Computed values

We ran r²SCAN on La2Co2PbSi (P4mm) (on the lattice of La2Co2GeSi) and found that its density of states within about 0.2 eV of the Fermi level is 0.550 states/eV per atom, its spin polarisation near the Fermi level is 9.81 % and its largest spin moment on one atom is 0.696 μB.
We ran r²SCAN on tetragonal Heusler FeRh2Sn (remark: not the ground state) and found that its formation energy is -0.32 eV per atom.
We ran HSE on RbKO2 (C2/c) (+1.5% uniaxial strain along [001]) and found that its computed smallest direct gap is 3.710 eV, its energy relative to the unstrained cell is 0.471 meV/atom and its uniaxial stress, positive in tension is 0.490 GPa.
When Ba2AuP (Fm-3m) is calculated with DFT-LDA, the mean electron effective mass is 0.11 electron masses.
When MgCdSc8Zr2 (I4/mmm) (+0.8% biaxial strain in the (110) plane) is calculated with PET-OMat-S (machine-learned potential), the energy relative to the unstrained cell is 0.907 meV/atom and the mean in-plane stress, positive in tension is 0.764 GPa.
When LiBaBO3 (C2/m) is calculated with SevenNet-0 (machine-learned potential), the lowest optical phonon at the zone centre (negative if imaginary) is -177.6 cm⁻¹.
We ran AFQMC on Si2Se3O (C2) and found that its cohesive energy is 4.380 eV/atom.
We ran r²SCAN on La2YFeRu2Si6 (C2) and found that its volume is 18.4 Å³ per atom.
When VCdI4 (C2/m) is calculated with DFT-LDA (remark: doubtful: it includes the strain energy of another functional's geometry), the formation energy is -0.75 eV per atom.
We ran GGA-PBEsol on RbCsAg3AuSb2 (Cm) and found that its volume is 36.5 Å³ per atom.
We ran HISS on LaIn2BiTe4 (P2/m) (+3.6% biaxial strain in the (001) plane) (remark: doubtful: so small a gap may close between the k-points) and found that its computed band gap is 0.02 eV.
When AlCuN (P4/nmm) (at 12 GPa) is calculated with GGA-PBEsol, the volume is 9.4 Å³ per atom.